| Crystal | Symmetry | Case | Functional | Result |
|---|---|---|---|---|
| Sc₂PtSi₂ | Immm | - | r2SCAN | EFG Vzz (Pt) -8.07 ×10²¹ V/m²; EFG asymmetry parameter η at the Pt site 0.51 |
| Ba(NO₃)Cl | Pnma | La replacing Ba, atomic chemical potentials pinned by the products of host decomposition | r²SCAN with HSE06 band edges | formation energy ΔEf with the Fermi level at the center of the bandgap 1.73 eV |